Computed values

compound & symmetry & method & result & measured \\
\hline
CaPd3Rh4O12 & No. 204 & r²SCAN & V/N 11 Å3/atom & - \\
MnPd8Au2 & No. 12 & r²SCAN & N(EF) with SOC 0.86 per eV per atom & - \\
Ca7NbSi4O17F & No. 7 & r²SCAN & density ρ 3.29 g/cm3 & density = 3.3 g/cm³ (niocalite, calculated from X-ray cell) \\
Sc10Ga3Bi3 & No. 189 & r²SCAN & calculated band gap 0.0 eV & - \\